Computed values

wurtzite AlN (P63mc), Tc on Al's site, net spin 1 μB at charge +1 and 0 μB at charge 0
functional: HISS
remark: this method missed its lab check
(0/+) level relative to the valence band maximum: 3.20 eV
(0/+) level's depth below the conduction band minimum: 3.41 eV

gas-phase dissociation BMe2(hfac) → BMe2 + hfac, hfac: hexafluoroacetylacetonato
functional: r²SCAN-D4//ωB97X-D3(BJ)
remark: not checked against measurements
bond dissociation energy (BDE) at 0 K: 5.41 eV

polar Pca2_1 Hf0.5Zr0.5O2(001) slab between the (110) faces of two tungsten electrodes shorted together, 8 cation monolayers, chemically ordered alloy, epitaxially strained bcc W, ideal abrupt monodomain, nonpolar reference cubic fluorite, P up from the bottom to the top electrode, single interstitial H between cation planes 7 and 8 (from the bottom), one per 79 Å² of cell area, charge-neutral, planes counted from the interface P points away from (the bottom)
functional: r²SCAN+rVV10
remark: not checked against measurements
defect-induced band-edge shift in cation plane 1 (referenced to E_F): -0.03 eV
defect-induced band-edge shift in cation plane 2 (referenced to E_F): -0.08 eV
defect-induced band-edge shift in cation plane 3 (referenced to E_F): -0.12 eV
defect-induced band-edge shift in cation plane 4 (referenced to E_F): -0.16 eV
defect-induced band-edge shift in cation plane 5 (referenced to E_F): -0.21 eV
defect-induced band-edge shift in cation plane 6 (referenced to E_F): -0.26 eV

gallium dangling bond back-bonded to three As atoms with an F atom added, near the interface of HfO2 on GaAs(110), interface 1 (upper (110) face of GaAs under HfO2), 0.9 Å into GaAs
functional: HSE06
remark: one site in one model; the site was built around H, so may be tight; a lower structure may be missing; the passivant also bonds to other atoms; not checked against measurements
ΔE(passivation) with F2 molecules as the source or sink of atoms, for ε_F at midgap in GaAs (negative values exothermic): -4.69 eV
energy of passivation by HF with release of 1/2 H2 (exothermic if negative), Fermi level at mid-gap of GaAs: -1.79 eV

amorphous In-Ga-Zn oxide (In:Ga:Zn = 1:4:1), Ga atom (bonded to 4 O; 3.91 Å from the defect) at interstitial H (charge +1; as a hydroxyl; nearest metals Ga at 2.5 Å, Ga at 2.6 Å, Ga at 2.6 Å, Ga at 3.1 Å and Ga at 3.2 Å)
functional: LAK on r²SCAN geometries
remark: such values missed their lab check; a learned potential made the glass; the sign means little, as η is near 1
gallium-71 quadrupolar coupling C_Q: 16.9 MHz

gaseous Nb2(OiPr)8(OMe)2 in the saturated vapor over solid Nb2(OiPr)8(OMe)2, molecular crystal, P-1, Z = 1 per primitive cell, hypothetical packing taken from the Ta analogue
functional: r²SCAN-D4//rev-vdW-DF2
remark: the same calculation in rev-vdW-DF2 missed its lab check on differences between like compounds; melting and decomposition are ignored; this method overstates metal-organics' vapor pressures, on average over tenfold; a very soft mode may overstate the entropy and pressure
mole fraction in the saturated vapor at a total pressure of 1 Torr: 0.15

BN (#216), Ti_B at the perfect screw dislocation, b = 1/2⟨110⟩, ξ ∥ ⟨110⟩, lowest-energy core among those found, 10.2 Å of line per defect
functional: r2SCAN
remark: this method missed its lab check in Si
segregation energy to the dislocation for charge state +1, sign chosen so that positive means attraction: 2.35 eV
segregation energy to the dislocation for charge state 0, sign chosen so that positive means attraction: 2.70 eV

interstitial Sb atom in organosilicate glass (SiCOH) with one methyl per three Si atoms, net charge -1, Fermi energy at midgap, cell average over ground-state sites
functional: PBEsol on r²SCAN geometries
remark: not checked against measurements; the glass is a bond-switching model
solution energy referenced to bulk Sb: 3.81 eV
formation energy with μ_Sb set to the energy of an isolated Sb atom: 0.71 eV